HfTiSi4 (#38); PET-OMat-S (machine-learned potential); arithmetic mean of the Voigt and Reuss shear moduli: 88.53 GPa; E_VRH: 215.7 GPa
TaNbSb2O10 (#1); MACE-MPA-0 (machine-learned potential); arithmetic mean of the Voigt and Reuss shear moduli: 73.80 GPa; E_VRH: 183.3 GPa; highest Γ-point phonon frequency of the simulation cell: 892.9 cm^-1; alloy formation enthalpy from the Cc parent compounds NbSbO5 and TaSbO5: 1.341 meV per atom; polycrystalline Poisson's ratio ν (Hill average): 0.242; isotropic aggregate VP: 5.763 km/s
PtCu4 (#166); MEAM (force field); arithmetic mean of the Voigt and Reuss shear moduli: 51.75 GPa; E_VRH: 140.7 GPa; C11: 274.0 GPa; C12: 139.0 GPa; C13: 118.5 GPa; C33: 219.2 GPa
In5Ga3Al2As10 (Pm); PET-OMat-S (machine-learned potential); arithmetic mean of the Voigt and Reuss shear moduli: 30.31 GPa; E_VRH: 76.72 GPa; highest Γ-point phonon frequency of the simulation cell: 344.9 cm^-1; alloy formation enthalpy from the Cm parent compounds In4AlAs5 and Ga4AlAs5: 8.418 meV per atom
InAlTe2 (#187); PET-OMat-S+D3(BJ) (machine-learned potential); arithmetic mean of the Voigt and Reuss shear moduli: 14.81 GPa; E_VRH: 37.45 GPa; C11: 60.08 GPa; C12: 20.93 GPa; C13: 12.35 GPa; C33: 36.57 GPa
SrLaBi (I4/mmm); PET-OMat-S (machine-learned potential); arithmetic mean of the Voigt and Reuss shear moduli: 19.77 GPa; E_VRH: 48.70 GPa; C11: 48.64 GPa; C12: 13.29 GPa; C13: 21.59 GPa; C33: 69.38 GPa
CrFe2 (#69); PET-OMat-S (machine-learned potential) (remark: not the ground state); arithmetic mean of the Voigt and Reuss shear moduli: 94.96 GPa; E_VRH: 236.1 GPa
In4Al2PAs5 (#8); SevenNet-l3i5 (machine-learned potential); arithmetic mean of the Voigt and Reuss shear moduli: 25.75 GPa; E_VRH: 67.01 GPa; highest Γ-point phonon frequency of the simulation cell: 372.2 cm^-1; polycrystalline Poisson's ratio ν (Hill average): 0.301; hardness (Vickers, empirical estimate): 3.888 GPa; isotropic aggregate VP: 4.386 km/s